Calculated properties

Mg2Ni2Ge in Immm, orthorhombic; DFT (r2SCAN); magnetic moment per atom: 0.0 μB/atom
monoclinic calcium carbide-III; DFT (r2SCAN); magnetic moment per atom: 0.0 μB/atom
InSbS3 in Pnma, orthorhombic; HSE06+D3; magnetic moment per atom: 0.0 μB/atom
LuAlSi in Cmcm, orthorhombic; DFT (r2SCAN); magnetic moment per atom: 0.0 μB/atom
TiSn2O4 in P42/mbc; DFT (r2SCAN); magnetic moment per atom: 0.0 μB/atom
HfTe3O8 in Ia-3, cubic; hybrid DFT (HSE06); magnetic moment per atom: 0.0 μB/atom
La2Si3O9 in P63/m, hexagonal; r²SCAN+rVV10; magnetic moment per atom: 0.0 μB/atom
InAsSe3 in Cmc21; r²SCAN+rVV10; magnetic moment per atom: 0.0 μB/atom
Dy2FeCo3 in R-3m, rhombohedral; DFT (r2SCAN) (remark: 4f moments left out); magnetic moment per atom: 0.8 μB/atom
Ti2TaGe2 in P4/mbm, tetragonal; DFT (r2SCAN); magnetic moment per atom: 0.0 μB/atom
Ti3GeO8 in P2/m, monoclinic; PBE0; magnetic moment per atom: 0.0 μB/atom
Lu4S3 in R-3m, rhombohedral; r²SCAN+rVV10; magnetic moment per atom: 0.0 μB/atom
MgTi3Ni4 in R-3m, rhombohedral; OFR2; magnetic moment per atom: 0.0 μB/atom
GeO2 (germanium dioxide) in I-43m, cubic; DFT (r2SCAN); magnetic moment per atom: 0.0 μB/atom
Ta2Nb3Mo2 in R-3m, rhombohedral; DFT (r2SCAN); magnetic moment per atom: 0.0 μB/atom
inverse spinel magnesium ferrite in P4122, tetragonal; DFT (r2SCAN); magnetic moment per atom: 0.0 μB/atom [observed: MgFe2O4 (spinel, Fd-3m): saturation moment per atom = 0.157 μB (extrapolated to 0 K)]